Crystal, Space group, Method, Calculated direct band gap [eV]
SeTeZr, No. 24, LDA, 1.438